Calculated properties

amorphous Ga-Zn mixed oxide with a molar Ga-to-Zn ratio of 2:1, O atom (neighbours Ga at 1.84 Å (which has 4 O), Ga at 1.85 Å (4 O), Ga at 2.14 Å (3 O); 3.83 Å from the defect) at an O vacancy holding one H (charge 0; as H on metal; the missing O was bonded to 2 Ga and 1 Zn; nearest metals Ga at 1.8 Å, Zn at 2.0 Å, Ga at 2.4 Å, Ga at 2.6 Å and Zn at 3.2 Å); r2SCAN (remark: not checked against measurements; a learned potential made the glass; it may ionize in a larger cell; this form is never the stable one in HSE06); one-third of the trace of the ¹⁷O hyperfine tensor: -101 MHz; principal value of A(¹⁷O) with the smallest magnitude: -93.0 MHz; principal ¹⁷O HFCC (middle in magnitude): -93.0 MHz; largest-magnitude principal component of the oxygen-17 hyperfine interaction: -116 MHz